First-principles data

We ran ωB97X-D3(BJ) on gaseous Ag(Me-amd) (name: (N,N'-dimethylacetamidinato)silver) and found that its minimum center–ligand bond length r(Ag–N) is 2.254 Å, its maximum centre-to-ligand Ag–N distance is 2.259 Å and its angle N-Ag-N is 60 degrees.